Calculated properties

With B2GP-PLYP-D3(BJ)//ωB97X-D3(BJ), we obtain for the gas-phase dissociation MoO2Cl(OMe) → MoO2(OMe) + Cl (remark: not checked against measurements) a bond dissociation energy at 0 K of 4.44 eV.